r2SCAN+rVV10 gives S-covered Ru(10-10) at a coverage of 2.2 S atoms/nm², starting from the clean surface (in-plane supercell area: 0.92 nm2) (remark: from a provisional projection; r2SCAN+rVV10's magnetism here may be an artefact) a ⟨ICOHP⟩ of S–Ru bonds, added S bound to 4 Ru of -2.61 eV and a mean sulfur–ruthenium bond order (ICOBI) for added sulfur bound to 4 Ru of 0.42.